Calculated properties

Boltzmann equation in r2SCAN+rVV10, with Ga's mass set to 2 predicts that NdGaTe₂ (space group R3̄m) (temperature: 300, mass of: Ga, mass: 2.0) has a mean relative phonon linewidth at 300 K (BTE, r2SCAN, one element's mass changed) of 5.44 %, a share of κ_lat due to interband phonon tunnelling at 300 K (r2SCAN, Boltzmann equation, mass substitution on one element) of 3.89 %, a 4-phonon to total scattering rate ratio τ_4ph⁻¹/τ_tot⁻¹ for heat-carrying modes with one element's mass rescaled (phonon BTE, r2SCAN, 300 K) of 10.6 % and a mean free path Λ50 at which the normalized cumulative κ_lat reaches 0.5 (r²SCAN BTE, one element's mass modified, T = 300 K) of 25.5 nm. r2SCAN meta-GGA gives the (100) surface of La3BiTe2 (space group Cmmm) a surface formation energy of 0.47 J/m^2. r2SCAN+U gives ErFe₃(BO₃)₄ (space group R32) a shear modulus G of 63 GPa and a Young modulus of 169 GPa. HSE06 hybrid DFT predicts that Mo₂SBr₂ (space group Cmcm) has a calculated Eg (direct) of 1.79 eV. In experiments on it, the band gap is 1.64 eV (single crystal, direct, freshly cleaved bulk crystal surface, p-type, scanning tunneling spectroscopy).